Calculated properties

Within r2SCAN+rVV10, orthorhombic SnIF (Pnma, No. 62) is found to have a formation energy of -1.47 eV/atom. orthorhombic Li₂BaAgCuSe₃ (Cmcm, No. 63) was studied in r2SCAN, where its formation energy equals -1.15 eV/atom. Within r2SCAN+rVV10, monoclinic strontium actinium copper oxide (Sr₂AcCu₃O₆) (C2/m, No. 12) is found to have a formation energy of -2.15 eV/atom. Within PBEsol, tetragonal titanium tin telluride (TiSnTe) (P4/nmm, No. 129) is found to have a formation energy of -0.47 eV/atom. Within r2SCAN, LuMgCd2 (Fm-3m) is found to have a formation energy of -0.28 eV/atom. monoclinic FeSbTe (P2₁/c, No. 14) was studied in r2SCAN, where its formation energy equals -0.01 eV/atom. Within r2SCAN+D4, Hg4ZrCl5 (Amm2) is found to have a formation energy of -1.19 eV/atom. ZrCuGeP (P4/nmm) was studied in r2SCAN, where its formation energy equals -0.76 eV/atom. triclinic lead mercury iodide (PbHg₂I₆) (P1, No. 1) was studied in optB86b-vdW, where its formation energy equals -0.35 eV/atom. Within r2SCAN, orthorhombic cesium lithium hafnium sulfide (CsLiHfS₃) (Cmcm, No. 63) is found to have a formation energy of -1.74 eV/atom. orthorhombic cesium strontium chloride (Cs₂SrCl₄) (Pbam, No. 55) was studied in r2SCAN+rVV10, where its formation energy equals -2.57 eV/atom. Experiment gives Sc2S3 (Fddd) a formation enthalpy of -1171.5 kJ/mol (298 K). tetragonal scandium sulfide (Sc₂S₃) (I4₁/amd, No. 141) (nonmagnetic calculation) was studied in r2SCAN+rVV10, where its formation energy equals -2.10 eV/atom. Within r2SCAN+rVV10, orthorhombic barium cadmium phosphide (Ba₂CdP₂) (Cmc2₁, No. 36) is found to have a formation energy of -1.09 eV/atom. tetragonal lithium calcium magnesium fluoride (Li₈Ca₃MgF₁₆) (P4/nmm, No. 129) was studied in r2SCAN, where its formation energy equals -3.56 eV/atom. tetragonal barium iridium boride (Ba₃Ir₂B₂) (I4/mcm, No. 140) was studied in r2SCAN, where its formation energy equals -0.32 eV/atom. Within r2SCAN+rVV10, rhombohedral InTi₂Si₂N₅ (R3̄m, No. 166) is found to have a formation energy of -1.33 eV/atom. trigonal copper scandium sulfide (CuScS₂) (P3m1, No. 156) was studied in r2SCAN+D4, where its formation energy equals -1.51 eV/atom. Within r2SCAN, cubic PdBe₄Cd intermetallic (F4̄3m, No. 216) is found to have a formation energy of -0.19 eV/atom. hexagonal Pt₂ZrIn intermetallic (P6₃/mmc, No. 194) was studied in r2SCAN, where its formation energy equals -0.96 eV/atom. rhombohedral potassium copper arsenide (KCu₄As₂) (R3̄m, No. 166) was studied in PBEsol, where its formation energy equals -0.17 eV/atom. glaserite-type Na₂BaMg(PO₄)₂ (P3̄m1, No. 164) was studied in HSE06, where its formation energy equals -2.68 eV/atom. monoclinic Rb₃Lu₂(AsO₄)₃ (C2/c, No. 15) was studied in r2SCAN, where its formation energy equals -2.28 eV/atom. Measurements on AlPO4 (phase not stated) find a formation enthalpy of -1733.8 kJ/mol, or -2.9949 eV/atom (single crystal, 298 K). Within r2SCAN+rVV10, cubic AlPO₄ (I4̄3d, No. 220) is found to have a formation energy of -2.86 eV/atom. Within r2SCAN, ScCuBe4 (P-6m2) is found to have a formation energy of -0.21 eV/atom.